DFT results

Compound, Space group, System, Theory, Ionization energy [eV]
Sr2Bi2O2S3, C2/m, "(010)-oriented surface, t_film = 4.0 Å", r²SCAN, 5.48
LiCaCoH6, F-43m, "(110)-oriented surface, t_film = 7.1 Å", r²SCAN, 5.21
MnTa2F12, P-1, "freestanding sheet, 1 layer thick", LDA, 7.08
Ga3Al2P3Sb2, Imm2, "(100)-oriented surface, t_film = 8.1 Å", HISS, 5.83